Computed values

Task: estimate the ωB97M-V with measured sublimation enthalpies result for the reaction Mo(CH2CHCH2)Cp(CO)2(g) + 5/2 N2H4(g) → Mo(s) + CH2CCH2(g) + 5 HCN(g) + 2 CO(g) + 11/2 H2(g) (remark: this method missed its lab check).
Answer: reaction enthalpy at 298 K 5.71 eV